compound & symmetry & system & method & remark & result & expt. \\
\hline
Al₅O₉B & Cmc2₁ & - & HSE06 & - & theoretical bandgap 6.81 eV & - \\
AlZn₂V & P4/mmm & - & r2SCAN & - & calculated density 6.24 g/cm3; formation energy with respect to competing phases -16 meV/atom; energy of cohesion 3.00 eV per atom; D(EF) 0.26 per eV per atom & - \\
Zr₅Ge₂Te₂ & Cmce & - & r²SCAN+rVV10 & - & ΔHf -0.96 eV per atom & - \\
NiTa₅(101) & C2/m & ISPIN = 1 & r2SCAN & - & surface energy 2.51 J/m^2 & - \\
RhZrGe(101) & Pnma & - & r2SCAN & on (101), with the saddle 0.94 eV below the gas & r2SCAN E_act for surface dissociation of H₂O (gas-phase initial state) 0.00 eV & - \\
MnP-type cobalt monoarsenide & - & - & PBEsol & - & ΔHf -0.36 eV per atom & formation enthalpy -40.6 kJ/mol, or -0.21 eV/atom (298.15 K) \\
TcIn₃₂Hg₇Se₂₄(-211) & P1 & - & r²SCAN+rVV10 & perhaps lowered by a distortion & surface energy 0.46 J/m^2 & - \\
Mo₄Sm₂CaO₁₆(001) & C2/c & - & r2SCAN & the crystal distorts in a learned potential; 4f levels left out & EA (semi-local DFT) 3.57 eV; semilocal ionisation potential IP = E_vac − EV 7.43 eV & - \\
Co₂Zr₄N & Fd-3m & - & r2SCAN & - & shear modulus of elasticity 81 GPa; Young modulus 206 GPa & - \\
tetragonal pentavanadium trisilicide(210) & - & - & r2SCAN & - & surface energy 2.79 J/m^2 & - \\
Co₄YB & P6/mmm & - & revTPSS & - & calculated density 7.77 g/cm3; D(EF) 1.10 per eV per atom & - \\
face-centered cubic iridium & - & - & r2SCAN & - & area-weighted mean surface energy from the Wulff construction 2.683 J/m^2; Wulff shape flatness 1; equilibrium crystal shape (ECS) elongation 1; Wulff shape sphericity Ψ 0.92; E_form (5 nm NP) 0.310 eV per atom & - \\
Li9Ag4 & Fmm2 & - & r2SCAN & −0.50 eV on another face & DFT-r2SCAN adsorption energy of atomic hydrogen -0.77 eV & - \\
ordered Mg₀.₅Hg₀.₅SiP₂ & I-4 & Agᵢ & the study of a defect (r²SCAN, against HSE06's band edges) & - & E_form (mid-gap Fermi level, growth conditions favoring the defect) 1.70 eV; interstitial formation energy at mid-gap (elemental reference) 1.67 eV & - \\
SrSi₇As₁₀ & P1 & - & HSE06 & - & theoretical bandgap 1.27 eV & - \\
InRb₂Ge₄As₇ & Cm & - & HSE06 & - & theoretical bandgap 0.08 eV & - \\